trigonal Ti$_{2}$CN (P$\bar{3}$m1) / SCAN+rVV10 / density of states within about 0.4 eV of the Fermi level 0.271 states/eV per atom
cubic HfTaNbAu (F$\bar{4}$3m) / PBEsol / density of states within about 0.2 eV of the Fermi level 0.855 states/eV per atom / mean Fermi velocity 3.337 10⁵ m/s / shear modulus (Hill average) 62.26 GPa / Young's modulus (Hill average) 167.7 GPa / elastic constant C11 232.9 GPa / elastic constant C12 156.4 GPa
monoclinic tantalum monosulfide (Cm) / PBEsol (remark: doubtful) / electron-phonon coupling constant λ 0.108 / electrons' mean free path at 300 K 16.17 nm
cubic Ti$_{2}$TaAl (Fm$\bar{3}$m) / r2SCAN / density 7.561 g/cm³ / mean distance to the nearest neighbour 2.787 Å / lattice constant a 6.437 Å / mean distance from the Al site to its 8 nearest neighbours 2.787 Å
hexagonal ordered In$_{0.5}$Ga$_{0.5}$S$_{0.5}$Se$_{0.5}$ (P6$_{3}$mc), applied [1$\bar{1}$00]–[0001] shear of +0.75% / optB88-vdW / theoretical band gap 0.7 eV
monoclinic ordered InP$_{0.2}$As$_{0.4}$Sb$_{0.4}$ (C2/m) / r2SCAN / density of states within about 0.2 eV of the Fermi level 0.470 states/eV per atom
hexagonal YTlSe$_{2}$ (P6$_{3}$/mmc) / TASK / mean electron effective mass 0.45 electron masses
trigonal ordered Hg$_{0.25}$Cd$_{0.75}$S$_{0.5}$Te$_{0.5}$ (P3m1) / SevenNet-l3i5 (machine-learned potential) / lowest optical phonon at the zone centre (negative if imaginary) 20.80 cm⁻¹
Ta3TiC4 (Pmmm) / r2SCAN+SOC / volume 11 Å³ per atom
triclinic ordered Al$_{0.25}$In$_{0.75}$P$_{0.5}$As$_{0.25}$Sb$_{0.25}$ (P1), +2% uniaxial strain parallel to [010] / PBEsol / volume 27 Å³ per atom
hexagonal ordered KAgSe$_{0.5}$Te$_{0.5}$ (P$\bar{6}$m2) / MACE-MPA-0 (machine-learned potential) / bulk modulus 22 GPa
orthorhombic Ba$_{2}$CuO$_{3}$ (Immm) / LDA / density of states within about 0.2 eV of the Fermi level 0.119 states/eV per atom
orthorhombic LaScC (Pmmn) / SG4 / volume 22 Å³ per atom
hexagonal SrNi$_{2}$Cu$_{3}$ (P6/mmm) / WC (remark: doubtful) / density of states within about 0.2 eV of the Fermi level 0.517 states/eV per atom
orthorhombic Al$_{4}$NPAs$_{2}$ (Amm2) / PBEsol / volume 19 Å³ per atom
tetragonal ordered Sr$_{0.5}$Ca$_{0.5}$O (P4/mmm), m/n superlattice, m = 1, n = 1 / rigid-ion Morse (force field) / volume 15 Å³ per atom
cubic Nb$_{3}$Ni (Pm$\bar{3}$n), with the lattice vectors of Nb$_{3}$Pt / WC / theoretical band gap 0.0 eV
SrIr2In2 (I4/mmm) / PBEsol / lowest optical phonon at the zone centre (negative if imaginary) 75.47 cm⁻¹ / resistivity from phonons at 300 K (in the basal plane) 21.87 μΩ cm / resistivity from phonons at 300 K (along c) 12.75 μΩ cm / electron-phonon coupling constant λ 0.296 / electrons' mean free path at 300 K 10.45 nm
hexagonal SrPd$_{2}$In (P6$_{3}$/mmc), -0.5% uniaxial strain parallel to [11$\bar{2}$0] / r2SCAN / mean transverse strain 0.183 %
orthorhombic TiW$_{3}$ (Immm) / r2SCAN+rVV10 / density of states within about 0.2 eV of the Fermi level 0.714 states/eV per atom / mean Fermi velocity 4.515 10⁵ m/s
orthorhombic VBiTe (Pmn2$_{1}$) / SevenNet-0 (machine-learned potential) (remark: not the ground state) / lowest optical phonon at the zone centre (negative if imaginary) 44.94 cm⁻¹
hexagonal Ti$_{2}$Se (P6$_{3}$/mmc) / PBEsol (remark: without LO-TO splitting) / highest zone-center phonon frequency 330 cm⁻¹
orthorhombic ordered Mg$_{0.4}$Cd$_{0.6}$S (Imm2), (100) in-plane biaxial strain of -1% / PBEsol (remark: without LO-TO splitting) / highest zone-center phonon frequency 356 cm⁻¹
B4 magnesium selenide, (0001) in-plane biaxial strain of +1% / LDA / volume 26 Å³ per atom